Simulation summary

| formula | space group | system | method | remark | result |
|---|---|---|---|---|---|
| TiN | Fm-3m | Ag migration by the vacancy mechanism, on Ti's site, paired with a vacancy of Ti | r2SCAN | this method missed its lab check | activation energy of diffusion at a fixed vacancy concentration 3.34 eV |
| CH₃CH(CH₂)CH₃ adlayer on the Al-terminated θ-CuAl₂(001) surface | - | slab cell with a surface area of 1.46 nm² | rev-vdW-DF2 | not checked against measurements; the surface itself rearranges | mean formation energy per adsorbate (3.4 per nm², against CH4(g) and H2(g)) 1.89 eV; mean formation energy per adsorbate (4.1 per nm², against CH4(g) and H2(g)) 1.88 eV; mean formation energy per adsorbate (4.8 per nm², against CH4(g) and H2(g)) 2.09 eV; mean formation energy per adsorbate (5.5 per nm², against CH4(g) and H2(g)) 2.33 eV |
| Sb-substituted InGaZnO₄ (R3m, 11.1% of the Zn sublattice, 1.4×10²¹ cm⁻³) | - | crystal with separate Ga and Zn layers, neutral dopants in a periodic supercell, undoped r2SCAN lattice parameters, without SOC | TASK on r2SCAN geometries | not checked against measurements | calculated mean energy of the impurity band in the gap (above the valence band edge) 1.45 eV; calculated bottom of the impurity band in the gap (above the valence band edge) 1.19 eV; calculated top of the impurity band in the gap (above the valence band edge) 1.52 eV; filling of the impurity band in the gap 100 %; share on Sb of the impurity band in the gap 30 %; share on Sb's neighbors of the impurity band in the gap 51 % |
| bare W(110) | - | reaction [C4H3N]H* + HfCp(NMe2)3 → [C4H3N]Hf(C5H5)(NMe2)2* + HNMe2 (HfCp(NMe2)3 = (cyclopentadienyl)tris(dimethylamido)hafnium) at a full inhibitor layer of pyrrole (bound by pyrrole → C4H4N* + ½ H2; 4.7 per nm²), 1.48 nm² cell | r2SCAN+rVV10 | not checked against measurements; an unconfirmed saddle | transition-state energy (relative to the separated reactants) 0.57 eV; activation barrier (from the adsorbed state) 1.63 eV |
| adsorbate-free cubic-phase TaN(100) with structural distortion | - | surface Ta atom (bonded to 5 N, and to O of the adsorbate; 0.6 Å below the adsorbate-free surface's top heavy atom) beside reacted acetic acid (split into C2H3O (on Ta) and OH (on Ta)), surface concentration Γ = 0.65 nm⁻² | PBEsol ΔSCF on r2SCAN+rVV10 geometries | its lab check passed, but had no case like this; the thin slab distorts; the surface is metastable, as it has a lower form; the slab is probably too thin, so it may be 0.4 eV off; other products may be lower | core-level Ta 4f7/2 binding-energy shift (relative to the substrate's own line) -0.19 eV |
| isolated neutral Zr–Cs atom pair | - | minimum-energy electronic state among those found | scalar-relativistic r2SCAN | - | energy of the next electron configuration found above the lowest (0.45 Å apart) 0.05 eV; energy of the next electron configuration found above the lowest (0.5 Å apart) 0.89 eV; energy of the next electron configuration found above the lowest (0.6 Å apart) 0.74 eV; energy of the next electron configuration found above the lowest (0.7 Å apart) 0.62 eV; energy of the next electron configuration found above the lowest (0.8 Å apart) 0.73 eV; energy of the next electron configuration found above the lowest (1.1 Å apart) 0.92 eV |
| a bilayer of α-In2Se3 (fourfold side down) in AbBcA BcCaB stacking | - | sites lettered from the bottom, anions in capitals | rev-vdW-DF2 | not checked against measurements; rough, as the gap is nearly or fully closed; a layer's own planes slip at some shifts, so it may keep its form only by symmetry | valence band maximum relative to the vacuum above -6.479 eV; conduction band minimum relative to the vacuum above -6.524 eV |
| zinc-blende carborundum | - | Be_Si, q = -2 | r2SCAN | - | distance from Be to C (the 4 nearest C) 1.90 Å; stretching force constant between Be and C (the 4 nearest C) 2.4 eV/Å² |
| ZnO(0001) (wurtzite, hydroxylated, 5.6 bridging OH/nm²) | - | surface O atom (bonded to H and 2 Zn; accepting an H bond from O, donating an H bond to O; 0.2 Å above the adsorbate-free surface's top heavy atom) beside the adsorbed product of the step O-ZnEt* + O3 → O-Zn(CH2CH2-OOOH)* (earlier: ZnEt2 binds at O-H and loses Et as C2H6), surface concentration Γ = 0.92 nm⁻² | r2SCAN ΔSCF on r2SCAN+rVV10 geometries | its lab check passed, but had no case like this; the slab has an unscreened polarization field; the slab's own field lowers the top's lines by roughly 0.2 eV against the substrate's; the product may have lower forms | core-level O 1s binding energy (from the vacuum level of the adsorbate-free surface, calibrated to one measured line) 534.64 eV; core-level O 1s binding-energy shift (relative to the substrate's own line) 1.36 eV; initial-state part of the O 1s shift (relative to the substrate's own line) 0.39 eV |
| H/Si(100)-(2×1) (1 ML, one H per dimer atom) | - | In atom (in C2H6In; bonded to 2 C, and to Si of the surface) of the adsorbed product of the step Si-H* + InMe3 → Si-InMe2* + CH4, surface concentration Γ = 0.85 nm⁻² | PBEsol ΔSCF on r2SCAN+rVV10 geometries | not checked against measurements; the product may have lower forms | core-level In 3d5/2 binding-energy shift (relative to In bonded to 3 C in gaseous InMe3) -1.28 eV |
| amorphous Al₂O₃ with 7.2 OH/nm² | - | reaction O-[C4H12NSi]* + Mo(NtBu)2(NMe2)2 → O-Mo(NtBu)2(NMe2)* + [C4H12NSi]NMe2 (Mo(NtBu)2(NMe2)2 = bis(tert-butylimido)bis(dimethylamido)molybdenum) at a full inhibitor layer of bis(dimethylamino)dimethylsilane (bound by SiMe2(NMe2)2 + H* → SiC4H12N* + C2H7N; 1.8 per nm²), less one molecule per cell,, in-plane cell area 1.11 nm² | r2SCAN+rVV10 | an unconfirmed saddle; one patch of a glass that a learned potential made; other bonds change too; the slab has a lower form | Bader charge of the reacting O atom at the transition state -1.37 e; Bader charge of the reacting Si atom at the transition state 3.01 e; Bader charge of the reacting Mo atom at the transition state 2.38 e; Bader charge of the reacting N atom at the transition state -1.46 e |
| gaseous CHF3 | - | name: trifluoromethane | PBE0-D3(BJ)//ωB97X-D3(BJ) | not checked against measurements; the ion is at best metastable | adiabatic electron affinity (the anion is in loosely held pieces) -0.86 eV; anion vertical detachment energy (the anion is in loosely held pieces) 3.39 eV |
| gas-phase dissociative electron attachment e⁻ + Co(MeCp)H → CoH + MeCp⁻ | - | - | r2SCAN-D4//ωB97X-D3(BJ) | not checked against measurements | thermochemical threshold energy at 0 K 1.68 eV |
| brookite TiO2 | Pbca | - | r2SCAN+rVV10//rev-vdW-DF2 | not checked against measurements | harmonic free energy of formation at 200 °C (from solid Ti and O2 gas at 1 bar) -3.073 eV/atom; harmonic free energy of formation at 300 °C (from solid Ti and O2 gas at 1 bar) -3.011 eV/atom; harmonic free energy of formation at 400 °C (from solid Ti and O2 gas at 1 bar) -2.949 eV/atom |
| Al(N,N'-diisopropylacetamidinato)(C₂H₅)₂ on Al/Ni-terminated NiAl(110) | - | iPr-amd: N,N'-diisopropylacetamidinate | detailed balance with unit sticking on optB88-vdW//rev-vdW-DF2 | the same calculation in rev-vdW-DF2 missed its lab check on binding energies | log10 of the desorption rate constant in s⁻¹ (200 °C) 7.1; log10 of the desorption rate constant in s⁻¹ (300 °C) 9.1; log10 of the desorption rate constant in s⁻¹ (400 °C) 10.4 |
| PbNb₃S₆ | No. 193 | after r2SCAN structural relaxation | r2SCAN + Boltzmann transport with a constant mean free path | not checked against measurements | transverse orbital magnetoresistance Δρ/ρ (averaged over three axes, with field times mean free path at 100 T nm) 0.92 %; transverse orbital magnetoresistance Δρ/ρ (averaged over three axes, with field times mean free path at 1000 T nm) 30 %; longitudinal orbital magnetoresistance Δρ/ρ (averaged over three axes, with field times mean free path at 100 T nm) 0.18 %; longitudinal orbital magnetoresistance Δρ/ρ (averaged over three axes, with field times mean free path at 1000 T nm) 0.93 % |
| clean C54 TiSi₂(001) surface | - | surface Ti atom (bonded to 8 Si, and to Cl and Ti of the adsorbate; level with the adsorbate-free surface's top heavy atom; one of 2 alike) beside reacted TiCl4 (split into Cl3Ti (on Si and Ti) and Cl (on Ti)), surface concentration Γ = 0.64 nm⁻² | r2SCAN ΔSCF on r2SCAN+rVV10 geometries | its lab check passed, but had no case like this; the thin slab distorts; the surface is metastable, as it has a lower form; other products may be lower | core-level Ti 2p3/2 binding-energy shift (relative to the substrate's own line) 0.64 eV; initial-state part of the Ti 2p3/2 shift (relative to the substrate's own line) 0.94 eV; final-state (screening) part of the Ti 2p3/2 shift (relative to the substrate's own line) -0.30 eV |
| carbon-doped oxide (SiCOH) with one CH3 per Si (amorphous Si₂₂C₂₂O₃₃H₆₆ model) | - | one NH3 molecule, at the saddle point for passage through one cell's bottleneck, whose centre lies 1.5 Å from the closest atom of the undistorted glass network, closest approach 2.00 Å between H and H | r2SCAN+rVV10 | the glass is a bond-switching model; one of the path's saddles is unconfirmed, so the barrier may be too low | Bader charge of the molecule 0.01 e; longest bond length in the molecule 1.021 Å; largest displacement of an atom of the glass 2.02 Å; strain energy of the glass 0.45 eV |
| CClBr + F⁺ + 2e⁻ channel in the electron ionization of gas-phase CFClBr | - | - | CCSD(T)//ωB97X-D3(BJ) | not checked against measurements | thermochemical threshold energy at 0 K 21.42 eV |
| gas-phase reaction GaBr3(OH2) → GaBr3 + H2O | - | - | a collision-limit estimate on CCSD(T)//PBE0-D3(BJ) | not checked against measurements | log10 of an upper bound on the high-pressure rate constant in s⁻¹ (200 °C) 8.8; log10 of an upper bound on the high-pressure rate constant in s⁻¹ (300 °C) 10.1; log10 of an upper bound on the high-pressure rate constant in s⁻¹ (400 °C) 11.0 |
| single Li adatom on a free-standing pristine 1H-MoTe₂ monolayer | - | - | RPBE on r2SCAN+rVV10 geometries | the same calculation in r2SCAN+rVV10 missed its lab check | binding energy (at its deepest site, against the free atom, positive if bound) 1.02 eV; energy relative to the free atom (at the transition state for passing through) 0.37 eV |
| Pt(CH₃)₂(ads) on PtSi(011) (b < a < c setting) with outermost Si layer | - | - | r2SCAN+rVV10//rev-vdW-DF2 | the same calculation in rev-vdW-DF2 missed its lab check; a pose with a barely broken bond is lower; some starts fell apart, so it may be short-lived | formation energy (against Pt(s), CH4(g) and H2(g)) 0.64 eV |
| splitting of a free SiF(OSiH₃) molecule into neutral Si(OSiH₃) and F fragments | - | - | B2GP-PLYP-D3(BJ)//ωB97X-D3(BJ) | not checked against measurements | bond dissociation energy at 0 K 6.49 eV |
| V/N co-substituted polar orthorhombic Hf₀.₅Zr₀.₅O₂, V at 6.25% of the cation sublattice and N at 3.12% of the anion sublattice | - | zero external stress, random alloy modelled by one Hf₁₅Zr₁₅V₂O₆₂N₂ SQS | r2SCAN+rVV10 | - | mean static permittivity (at fixed strain) 24.8; static permittivity along the long axis a (at fixed strain) 21.3; static permittivity along b (at fixed strain) 26.2; static permittivity along the polar axis c (at fixed strain) 26.8 |